- α-cristobalite SiO2(101) with a single-silanol density of 4.9 nm⁻², band of the bend of OH bonded to Hf (mixed with the Hf-O stretch of OH bonded to Hf; torsion of OH bonded to Si; the lower in wavenumber of 2 such; one mode per cell) at the reacting site before the step O-HfCl(OH)2* + H2O → O-Hf(OH)3* + HCl (earlier: HfCl4 binds at O-H and loses Cl as HCl, then H2O replaces the grafted group's Cl with OH, releasing HCl (twice)), cell area 1.6 nm²: r2SCAN+rVV10 (remark: such values missed their lab check in r2SCAN+rVV10) harmonic wavenumber 512 cm-1, harmonic wavenumber with D in place of H 400 cm-1